Computed values

* gaseous SiF2(OH)2, name: difluorodihydroxysilane: binary-encounter-Bethe (BEB) theory on G0W0 levels//ωB97X-D3(BJ) (remark: not checked against measurements) total electron-impact ionization cross section at 200 eV 7.35 Å², total electron-impact ionization cross section at 500 eV 4.74 Å², total electron-impact ionization cross section at 1000 eV 2.98 Å²
* gaseous SiCl(OH)3, name: chlorotrihydroxysilane: binary-encounter-Bethe (BEB) theory on G0W0 levels//ωB97X-D3(BJ) (remark: not checked against measurements) total electron-impact ionization cross section at 200 eV 9.42 Å², total electron-impact ionization cross section at 500 eV 5.72 Å², total electron-impact ionization cross section at 1000 eV 3.51 Å²
* gaseous Al(CF3)Cl2, name: dichloro(trifluoromethyl)aluminium: binary-encounter-Bethe (BEB) theory on G0W0 levels//ωB97X-D3(BJ) (remark: not checked against measurements) total electron-impact ionization cross section at 200 eV 11.2 Å², total electron-impact ionization cross section at 500 eV 6.86 Å², total electron-impact ionization cross section at 1000 eV 4.24 Å²
* gaseous RuF3(OH), name: trifluoro(hydroxo)ruthenium: binary-encounter-Bethe (BEB) theory on G0W0 levels//ωB97X-D3(BJ) (remark: not checked against measurements; a ground state's spin is unsure) total electron-impact ionization cross section at 200 eV 9.30 Å², total electron-impact ionization cross section at 500 eV 6.08 Å², total electron-impact ionization cross section at 1000 eV 3.85 Å²